DFT results

reaction of adsorbed HI with adsorbed O to give adsorbed OH and adsorbed I on the Al-terminated (100) surface of NiAl / optB88-vdW//rev-vdW-DF2 (remark: not checked against measurements) / ΔE of reaction with adsorbates at infinite separation -1.91 eV
F-terminated Si(110) with one F per top-layer Si atom, etch step Br(g) → Br (on the site's own Si), with the surface's Si-Si parted (the first reaction of Br• near the Si-Si chain bond of (*Si)(*SiF)SiF2; once the site has reacted with 1 F2), A = 1.25 nm² per surface cell / r2SCAN+rVV10 (remark: not checked against measurements; without the halogen atom's spin-orbit coupling) / reaction energy relative to the separated reactants -1.75 eV
reaction Co(EtCp)* → Co(cyclo[C(CHCH3)CHCHCHCH])* + H* on Co/Si-terminated CoSi2(110) / optB88-vdW//rev-vdW-DF2 (remark: this method puts whole depositions too far uphill; the surface itself rearranges) / ΔE of reaction with adsorbates at infinite separation 0.07 eV
β-Si3N4(0001) with 6.0 NH2 and 6.0 NH per nm², etch step (*N)2(*NH)SiF + HF(g) + H2O(g) → (*N)2SiF2···*NH2 + H2O(g) (HF adding across the Si-N back bond (to *NH), with H2O as the proton's relay; biaxially strained by -2%), 1.44 nm² cell / RPBE//r2SCAN+rVV10 (remark: not checked against measurements; other bonds change too) / net energy change from isolated reactants to isolated products 0.78 eV / reaction energy before product desorption (relative to isolated reactants) 0.69 eV / E_des of the gaseous product 0.10 eV
the reaction CHCCH* → CHC* + CH* on Ir(100) / r2SCAN+rVV10//rev-vdW-DF2 (remark: not checked against measurements) / ΔE of reaction with adsorbates at infinite separation -0.91 eV
the reaction Si3H8* → SiH3SiH2SiH2* + H* on Si-terminated TaSi2(10-12) precovered with 7.9 Br per nm², 1.53 nm² cell / rev-vdW-DF2 (remark: not checked against measurements; the surface itself rearranges; an adsorbed state may be short-lived; it may split as it lands; the layer rearranges into a higher form than its reference, and a lower one may exist; the layer has a lower arrangement that the search missed; may include a further rebuilding of the surface) / ΔE of reaction with adsorbates at infinite separation 0.01 eV
splitting of adsorbed SiF4 into adsorbed SiF3 and one fluorine adatom on Si-terminated Mo3Si(110) with silicon predeposited at an areal density of 14.8 atoms/nm², lateral cell area: 1.35 nm² / optB88-vdW//rev-vdW-DF2 (remark: not checked against measurements; the surface itself rearranges; the layer rearranges into a higher form than its reference, and a lower one may exist; an adsorbed state may be short-lived; the layer has a lower arrangement that the search missed) / ΔE of reaction with adsorbates at infinite separation -0.96 eV
reaction Al(Me-amd)* → Al* + Me-amd* on Al/Cu-terminated η2-CuAl(001) (axes b < c < a), Me-amd: N,N'-dimethylacetamidinate / rev-vdW-DF2 (remark: this method puts whole depositions too far uphill) / ΔE of reaction with adsorbates at infinite separation -0.38 eV
amorphous AlN, reaction Al-N + CH3OH → Al-OCH3 + H-N of one molecule with one Al-N bond, at one 1.89 Å bond picked as typical, with the attacked Al bonded to 4 N, and the leaving N to 4 Al at angles of 100°, 121° and 122° to the bond / r2SCAN+rVV10 (remark: this method missed its lab check on reaction energies; a learned potential made the glass; other bonds change too; the search is unsure in glasses with a metal; the molecule falls apart with no barrier; the attacked bond doesn't fully break) / reaction energy ΔE referenced to the isolated molecule and the bare glass, negative if favorable 5.14 eV
pristine GaSb(110), etch step *GaBr + HBr(g) → *GaBr-Br + H (on 1 Sb), where Br is shared with Ga (HBr splitting its H-Br bond; once the site has reacted with 1 HBr), 1.58 nm² slab model / rev-vdW-DF2//r2SCAN+rVV10 (remark: not checked against measurements) / product energy relative to the separated reactants -0.42 eV
fluorinated (0001) surface of α-Al2O3, with terminal and bridging F at 5.1 and 5.1 nm⁻² respectively, etch step *AlF2 + *O + HF(g) + H2O(g) → *AlF2-F + *O-H + H2O(g) (HF splitting its H-F bond over AlF2 and O, with H2O as the proton's relay), 1.37 nm² slab model / r2SCAN+rVV10 (remark: not checked against measurements) / rxn energy (sep. reactants → sep. products, best site found) -0.80 eV
reaction Al(EtCp)I* → AlI* + (EtCp)* on Al-terminated Ni2Al3(10-11) / RPBE//rev-vdW-DF2 (remark: this method puts whole depositions too far uphill) / ΔE of reaction with adsorbates at infinite separation -0.81 eV